First-principles data

Calculations on gaseous AlMe2(NCO)⁺ (doublet, cation of: (isocyanato)dimethylaluminium) with ωB97X-D3(BJ) yield a shortest Al–C bond length (central atom to ligand) of 1.933 Å, a maximum centre-to-ligand Al–C distance of 2.204 Å, a r(Al-N) of 1.709 Å, a C–Al–C valence angle of 105 deg, a smallest angle between Al–C and Al–N bonds at the same Al atom of 110 deg and a maximum C–Al–N valence angle of 146 deg.
With PBE0-D3(BJ), we obtain for gaseous Al(iPrCp)3 a r_min(Al–C), centre to ligand of 2.025 Å, a longest Al-C bond length, centre to ligand of 3.446 Å, an intrinsic atomic orbital (IAO) charge of the central Al atom of 1.14 e and an atoms-in-molecules (AIM) charge of the central Al atom of 2.29 e.
With ωB97X-D3(BJ), we obtain for gaseous Al(allyl)Me2 (name: (allyl)dimethylaluminium) a shortest Al–C bond length (central atom to ligand) of 1.955 Å, a maximum centre-to-ligand Al–C distance of 2.600 Å, a C–Al–C valence angle of 123 deg, a smallest C-Al-allyl angle of 113 degrees and a largest C-Al-allyl angle of 116 degrees.
Calculations on gaseous AlMe3(CO)⁻ (doublet, anion of: carbonyltrimethylaluminium) with ωB97X-D3(BJ) yield a shortest Al–C bond length (central atom to ligand) of 2.005 Å, a maximum centre-to-ligand Al–C distance of 2.086 Å, a C-Al-C bond angle (min.) of 105 deg and a widest angle at aluminum between two Al–C bonds of 113 deg.
Calculations on gaseous Al(C2H5)2(CH3) with PBE0-D3(BJ) yield a shortest Al-C coordination bond length, central Al to ligand C of 1.959 Å, a longest Al-C bond length from the central atom to a ligand of 1.965 Å, an intrinsic atomic orbital charge of the central Al atom of 1.15 e and a QTAIM charge on the central Al atom of 2.28 e.
Calculations on gaseous Al(allyl) (name: (allyl)aluminium) with ωB97X-D3(BJ) yield a shortest Al–C bond length (central atom to ligand) of 2.235 Å and a maximum centre-to-ligand Al–C distance of 2.289 Å.
Calculations on gaseous AlMe(tBu)⁺ (singlet, cation of: (tert-butyl)(methyl)aluminium) with ωB97X-D3(BJ) yield a shortest Al–C bond length (central atom to ligand) of 1.909 Å, a maximum centre-to-ligand Al–C distance of 1.948 Å and a C–Al–C valence angle of 180 deg.
With PBE0-D3(BJ), we obtain for gaseous Al(dmp)3 (dmp: 3-dimethylaminopropyl) a r_min(Al–C), centre to ligand of 2.009 Å, a longest Al-C bond length, centre to ligand of 2.018 Å, a r_min(Al–N), centre to ligand of 2.270 Å, a longest Al-N bond length, centre to ligand of 4.764 Å, an intrinsic atomic orbital (IAO) charge of the central Al atom of 0.91 e and an atoms-in-molecules (AIM) charge of the central Al atom of 2.35 e.
With PBE0-D3(BJ), we obtain for gaseous AlCp3 a r_min(Al–C), centre to ligand of 2.033 Å, a longest Al-C bond length, centre to ligand of 3.364 Å, an intrinsic atomic orbital (IAO) charge of the central Al atom of 1.16 e and an atoms-in-molecules (AIM) charge of the central Al atom of 2.28 e.
Calculations on gaseous Al(MeCp)Me2⁺ (doublet, cation of: dimethyl(methylcyclopentadienyl)aluminium) with ωB97X-D3(BJ) yield a shortest Al–C bond length (central atom to ligand) of 1.938 Å, a maximum centre-to-ligand Al–C distance of 2.625 Å, a C–Al–C valence angle of 127 deg, a smallest C-Al-MeCp angle of 109 degrees and a largest C-Al-MeCp angle of 124 degrees.
With ωB97X-D3(BJ), we obtain for gaseous AlMe2(iBu)⁻ (doublet, anion of: isobutyldimethylaluminium) (remark: the ion is at best metastable) a shortest Al–C bond length (central atom to ligand) of 2.016 Å, a maximum centre-to-ligand Al–C distance of 2.028 Å, a C-Al-C bond angle (min.) of 110 deg and a widest angle at aluminum between two Al–C bonds of 113 deg.
Calculations on gaseous AlMe3(CO)⁺ (doublet, cation of: carbonyltrimethylaluminium) with ωB97X-D3(BJ) yield a shortest Al–C bond length (central atom to ligand) of 1.924 Å, a maximum centre-to-ligand Al–C distance of 2.305 Å, a C-Al-C bond angle (min.) of 95 deg and a widest angle at aluminum between two Al–C bonds of 144 deg.
Calculations on gaseous AlMe(O2CH)⁻ (singlet, rearranged, anion of: (formato)(methyl)aluminium) with ωB97X-D3(BJ) yield a shortest Al–C distance of 2.028 Å and a shortest Al–O distance of 1.875 Å.
Calculations on gaseous Al(CH3CH(CH2)CH3)2(EtCp) with PBE0-D3(BJ) yield a shortest Al-C coordination bond length, central Al to ligand C of 1.983 Å, a longest Al-C bond length from the central atom to a ligand of 2.327 Å, an intrinsic atomic orbital charge of the central Al atom of 1.09 e and a QTAIM charge on the central Al atom of 2.31 e.
With ωB97X-D3(BJ), we obtain for gaseous AlMe2(SiCl3)⁺ (doublet, rearranged, cation of: dimethyl(trichlorosilyl)aluminium) a shortest Al–C distance of 1.910 Å and a r(Al-Si) of 3.607 Å.
With ωB97X-D3(BJ), we obtain for gaseous AlCpH2⁺ (doublet, cation of: (cyclopentadienyl)dihydridoaluminium) a shortest Al–C bond length (central atom to ligand) of 2.304 Å, a maximum centre-to-ligand Al–C distance of 2.341 Å, a central atom–ligand distance d(Al–H) of 1.574 Å, a Cp(centroid)–Al–H of 115 deg and a H–Al–H valence angle of 130 deg.
Calculations on gaseous AlCpMe2⁻ (doublet, rearranged, anion of: (cyclopentadienyl)dimethylaluminium) with ωB97X-D3(BJ) (remark: the ion is at best metastable) yield a shortest Al–C distance of 1.992 Å.
Calculations on gaseous Al(allyl)3⁻ (doublet, rearranged, anion of: tris(allyl)aluminium) with ωB97X-D3(BJ) yield a shortest Al–C distance of 2.019 Å.
With PBE0-D3(BJ), we obtain for gaseous AlMe3(OH2) a r_min(Al–C), centre to ligand of 1.966 Å, a longest Al-C bond length, centre to ligand of 1.978 Å, a d(Al-O), centre to ligand of 2.061 Å, an intrinsic atomic orbital (IAO) charge of the central Al atom of 1.12 e and an atoms-in-molecules (AIM) charge of the central Al atom of 2.35 e.
With ωB97X-D3(BJ), we obtain for gaseous AlMe3(C2H4) (name: (ethylene)trimethylaluminium) a shortest Al–C bond length (central atom to ligand) of 1.967 Å, a maximum centre-to-ligand Al–C distance of 2.641 Å, a C-Al-C bond angle (min.) of 118 deg, a widest angle at aluminum between two Al–C bonds of 119 deg, a smallest C-Al-C2H4 angle of 96 degrees and a largest C-Al-C2H4 angle of 98 degrees.